Calculated properties

Cs<sub>2</sub>Ba<sub>3</sub>S<sub>4</sub> (#12) by r2SCAN+rVV10 -> formation energy -1.95 eV/atom
Nb<sub>3</sub>B<sub>2</sub> (#127) by DFT-r2SCAN -> formation energy -0.71 eV/atom